First-principles data

K2AuGaF6 (space group C2/m) by DFT (PBEsol) => formation energy from the elements -2.26 eV per atom